Calculated properties

MS-PBEl gives MgZn₂SeTe₂ (P3m1) a formation energy of -0.63 eV per atom.
DFT (r2SCAN) predicts that Y2CF2 (P-3m1) has a formation energy of -2.74 eV per atom.
DFT (LDA) predicts that Na₄AuIBrCl (P2/m) has a formation energy of -1.29 eV per atom.
AM05 gives Mn₆SSe₂Te₃ (Pm) (remark: not the ground state; doubtful: it includes the strain energy of another functional's geometry) a formation energy of -0.01 eV per atom.
PET-OMat-S (machine-learned potential) gives Mg₄Pt₃AuGa₂ (C2) a formation energy of -0.69 eV per atom.
DFT-PBEsol gives KNa₂P (Pmmn) a formation energy of -0.29 eV per atom.
DFT-PBEsol gives Ti₂Ge (I4/mcm) a formation energy of -0.63 eV per atom.
DFT (r2SCAN) predicts that Sr2ScAg3 (P4/mmm) has a formation energy of -0.21 eV per atom.
PET-MAD-S 1.6 (machine-learned potential) gives LiAg₂Cu₂ (Cmcm) a formation energy of -0.03 eV per atom.
DFT (r2SCAN) gives Cs₂Cd₂OSe₂ (C2/m) a formation energy of -1.20 eV per atom.
BEEF-vdW gives Pb₂HgSnS₄ (Pmm2) a formation energy of -0.41 eV per atom.
r2SCAN-L gives WNb₂VC₄ (Pmm2) (remark: doubtful: it includes the strain energy of another functional's geometry) a formation energy of -0.19 eV per atom.
WC predicts that MoPtNi2 (I-4m2) (remark: doubtful: it includes the strain energy of another functional's geometry) has a formation energy of -0.21 eV per atom.
DFT (r2SCAN) gives BeCd₄SSe₄ (R3m) a formation energy of -0.74 eV per atom.
DFT (r2SCAN) predicts that Sr₂PbS₃ (P3̄m1) has a formation energy of -1.86 eV per atom.
PET-OMAD-S (machine-learned potential) predicts that EuGe2-type CaSi₂ (P3̄m1) has a formation energy of -0.41 eV per atom. In experiments on CaSi2 (R-3m), the formation enthalpy is -151.04 kJ/mol.
DFT (r2SCAN) gives Zr2BTe (R-3m) a formation energy of -0.89 eV per atom.
PET-OMat-S (machine-learned potential) predicts that Ni₂AgGa₂ (P3̄m1) has a formation energy of -0.14 eV per atom.
HSE06+D3(BJ) predicts that TiSn3S6Te2 (P3m1) has a formation energy of -0.67 eV per atom.
PBEsol+D3(BJ) gives AuCuIn₂Se₄ (I4̄) a formation energy of -0.26 eV per atom.
hybrid DFT (HSE06) predicts that Cs₂AcLaSeS₃ (Pm) has a formation energy of -2.06 eV per atom.
r2SCAN+rVV10 predicts that CdNbIr2 (P4/mmm) has a formation energy of -0.30 eV per atom.
DFT (LDA) gives AgHg2TlTe4 (I-42m) a formation energy of -0.10 eV per atom.
hybrid DFT (HSE06) gives HfPd₂ (Fddd) (remark: doubtful: it includes the strain energy of another functional's geometry) a formation energy of -0.99 eV per atom.
DFT (r2SCAN) predicts that SrHfN₂ (P4/nmm) has a formation energy of -1.62 eV per atom.
r2SCAN+D3(BJ)-ATM gives Mg₂Zn₂STe₃ (Cm) (remark: doubtful: it includes the strain energy of another functional's geometry) a formation energy of -0.88 eV per atom.
DFT-PBEsol predicts that Sc₂TiN (Immm) has a formation energy of -1.02 eV per atom.
PET-OMat-S (machine-learned potential) gives MgLaCo₂P₂ (P3̄m1) a formation energy of -0.78 eV per atom.
DFT (r2SCAN) predicts that Zr2TaNbGe2 (P-4m2) has a formation energy of -0.74 eV per atom.
DFT (LDA) predicts that PdLiIn₂ (Fm3̄m) has a formation energy of -0.53 eV per atom.
PET-MAD-S 1.6 (machine-learned potential) gives ordered BeTe₀.₂₅Se₀.₇₅ (Amm2) a formation energy of -0.73 eV per atom.
hybrid DFT (HSE06) gives Nb₅Sn (Cmmm) (remark: doubtful: it includes the strain energy of another functional's geometry) a formation energy of -0.16 eV per atom.